According to DFT-PBEsol, Cu2C3S3 in P-1, no. 2 has an electronic density of states near the Fermi level (within about 0.4 eV) of 0.215 states/eV per atom, a G_VRH of 24.05 GPa, a VRH-averaged elastic modulus E of 63.71 GPa and a Poisson's ratio from the Hill-averaged bulk and shear moduli of 0.325.
At the r²SCAN+SOC level, a neutral Au interstitial in rock-salt InAs in Fm-3m (32-atom cell) shows an electronic density of states near the Fermi level (within about 0.4 eV) of 0.437 states/eV per atom.